Crystal & Space group & System & Theory & Result \\
\hline
Al2 Bi1 Pd9 & #123 & Cd substitutional on Bi, 1 of 4 replaced & DFT (r2SCAN) & cell length a 3.979 angstrom; c lattice constant 11.64 angstrom; volume change per atom -0.291 % \\
Y2Sc2GaN5 & R3m & Pb substituting for Sc (site 2 of 2), 1 in 6 & DFT (r2SCAN) & cell length a 3.312 angstrom; c lattice constant 39.71 angstrom; mean dopant–neighbour distance over the 6 closest atoms 2.463 angstrom; volume change per atom 2.611 % \\
YZnGe & P63/mmc & - & DFT (r2SCAN) & cell length a 4.188 angstrom; c lattice constant 15.91 angstrom \\
LaAuZn2Si & C2 & Al substituting for Si, 1 in 5 & DFT (r2SCAN) & cell length a 6.110 angstrom; cell parameter along the b axis 10.47 angstrom; c lattice constant 4.315 angstrom; mean dopant–neighbour distance over the 5 closest atoms 2.566 angstrom; volume change per atom 1.007 % \\
As1 K1 Se2 & #9 & - & DFT (PBEsol) & cell length a 7.745 angstrom; cell parameter along the b axis 10.60 angstrom; c lattice constant 12.58 angstrom \\
Mg$_3$BN$_3$ (magnesium boronitride) & #123 & Pt substitutional on B, 1 of 8 replaced & DFT (r2SCAN) & cell length a 3.088 angstrom; c lattice constant 7.929 angstrom; mean dopant–neighbour distance over the 2 closest atoms 1.891 angstrom; volume change per atom 1.332 % \\
Hf3 Si2 & #127 & Pb substitutional on Hf (6-fold site), 1 of 18 replaced & DFT (r2SCAN) & cell length a 7.003 angstrom; c lattice constant 3.720 angstrom; mean dopant–neighbour distance over the 6 closest atoms 2.954 angstrom; volume change per atom 1.688 % \\
LaIr3Pt2 & P6/mmm & Co substituting for Pt, 1 in 12 & DFT (r2SCAN) & cell length a 5.366 angstrom; c lattice constant 4.322 angstrom; mean dopant–neighbour distance over the 6 closest atoms 2.606 angstrom; volume change per atom -0.525 % \\